At the HISS level, an O vacancy near the interface of amorphous HfO2 on amorphous In2O3 (6.5 Å into the amorphous In2O3 from interface 1) (remark: one site in one model; shallow levels aren't counted; a lower structure may be missing) shows a stable charge across the gap of amorphous In2O3 of 2 e.